Calculated properties

Within vdW-DF2, monoclinic Mo2Nb2S10W (space group Cm, No. 8) (remark: doubtful: it includes the strain energy of another functional's geometry) is found to have a ΔH_f of -1.02 eV atom⁻¹.
Si substituting for Ge in La3GeSe2 (space group C2/m) (1 in 5) was studied in r2SCAN+SOC, where its density of states N(E) averaged over approximately E_F ± 0.4 eV equals 0.351 states/eV per atom.
rhombohedral C3PZr4(11-20) (space group R-3m, No. 166) (t_film = 5.1 Å) was studied in r2SCAN meta-GGA, where its calculated E_g equals 0.00 eV.
Within DFT (PBEsol), rhombohedral ordered AlP0.2Sb0.8(11-20) (space group R3m, No. 160) (t_film = 4.3 Å) is found to have a CBM depth below vacuum of 3.81 eV.
Within r2SCAN meta-GGA, a Ga_As^× center in orthorhombic ordered Ga0.5Al0.5P0.5As0.5 (space group Pmm2, No. 25) (32-site supercell) (remark: doubtful) is found to have a net spin magnetisation per cell of 0.223 μ_B and a highest spin moment of any atom of 0.049 μ_B.
A neutral Rh vacancy in ScHfRhZn (space group F-43m) (32-atom cell, from the pure elements) was studied in PET-OMAD-S (machine-learned potential), where its E_f equals 2.85 eV.
C substituting for Ge (site 1 of 11) in Ge11Si5 (space group P1) (1 in 44) was studied in PET-OMat-S (machine-learned potential), where its substitution energy equals 1.93 eV.
A neutral Sc-on-Ge antisite in Sc5Ge2Te2 (space group Cmce) (36-atom cell) was studied in DFT-LDA, where its density of states N(E) averaged over approximately E_F ± 0.4 eV equals 0.903 states/eV per atom.
orthorhombic Hf2Lu5N8Sc (space group Immm, No. 71) was studied in r2SCAN meta-GGA, where its density of states N(E) averaged over approximately E_F ± 0.4 eV equals 0.146 states/eV per atom and its alloy formation enthalpy from the Cmmm parent compounds Sc3HfN4 and Lu3HfN4 equals 15.73 meV atom⁻¹.
Within HSEsol, Sc2BiSbTe6 (space group Cm) is found to have a calculated direct gap E_g,dir of 1.283 eV.
Within HSE06 hybrid DFT, monoclinic AuBr2ClRb4 (space group P2/m, No. 10) is found to have a calculated E_g of 3.99 eV.
Within HSE06 hybrid DFT, a Sn_As center (next to 3 Ga and 1 In) in monoclinic ordered In0.5Ga1.5NAs (space group Pm, No. 6) (site fraction 1/8) is found to have a density of states N(E) averaged over approximately E_F ± 0.4 eV of 0.096 states/eV per atom.
tetragonal Ir2MgO6 (space group P42/mnm, No. 136) was studied in DFT-LDA, where its density of states N(E) averaged over approximately E_F ± 0.4 eV equals 0.511 states/eV per atom.
tetragonal AgCu2Zn3(110) (space group P4/mmm, No. 123) (t_film = 4.0 Å) was studied in WC, where its work function equals 4.35 eV.
orthorhombic C3Hf5N3Zr (space group Amm2, No. 38) was studied in MACE-MPA-0 (machine-learned potential), where its ΔH_f equals -1.47 eV atom⁻¹.
Within HSE06 hybrid DFT, rhombohedral AsBa3(11-20) (space group R-3m, No. 166) (t_film = 6.9 Å) is found to have a density of states N(E) averaged over approximately E_F ± 0.2 eV of 0.473 states/eV per atom.